Calculated properties

compound & space group & theory & result \\
\hline
monoclinic Na(NH3)2Br & C2/c & r²SCAN+rVV10 & magnitude of e²qQ/h at the N site 3.74 MHz; highest-frequency N NQR line 2.85 MHz; electric field gradient Vzz at Br 1.16 ×10²¹ V/m²; asymmetry parameter of the electric field gradient at Br 0.36; magnitude of e²qQ/h at the Br site 8.69 MHz; highest-frequency Br NQR line 4.44 MHz \\
monoclinic RbZnIBr2 & P21/m & r²SCAN+rVV10 & magnitude of e²qQ/h at the Zn site 30.9 MHz; highest-frequency Zn NQR line 9.25 MHz; electric field gradient Vzz at I 36.7 ×10²¹ V/m²; asymmetry parameter of the electric field gradient at I 0.20; magnitude of e²qQ/h at the I site 610 MHz; highest-frequency I NQR line 182 MHz \\
rhombohedral YBi(BO3)2 & R-3 & DFT (r2SCAN) & magnitude of e²qQ/h at the O site 3.61 MHz; highest-frequency O NQR line 0.993 MHz \\
Pr(SO4)(OH) & P21/c & DFT (r2SCAN) & magnitude of e²qQ/h at the S site 2.73 MHz; highest-frequency S NQR line 1.43 MHz \\
orthorhombic Ba2ZnSb & Amm2 & r²SCAN+rVV10 & magnitude of e²qQ/h at the Sb site 145 MHz; highest-frequency Sb NQR line 41.4 MHz \\
CaLaCuS3 & Pnma & DFT (r2SCAN) & magnitude of e²qQ/h at the La site 30.9 MHz; highest-frequency La NQR line 6.61 MHz; electric field gradient Vzz at Cu -2.09 ×10²¹ V/m²; asymmetry parameter of the electric field gradient at Cu 0.24; magnitude of e²qQ/h at the Cu site 11.1 MHz; highest-frequency Cu NQR line 5.61 MHz \\
hexagonal Y6NiGa2 & P-62m & DFT (r2SCAN) & magnitude of e²qQ/h at the Ga site 41.7 MHz; highest-frequency Ga NQR line 20.9 MHz \\
monoclinic CaAsN & P21/m & DFT (r2SCAN) & magnitude of e²qQ/h at the As site 110 MHz; highest-frequency As NQR line 56.4 MHz; electric field gradient Vzz at N 6.41 ×10²¹ V/m²; asymmetry parameter of the electric field gradient at N 0.02; magnitude of e²qQ/h at the N site 3.17 MHz; highest-frequency N NQR line 2.39 MHz \\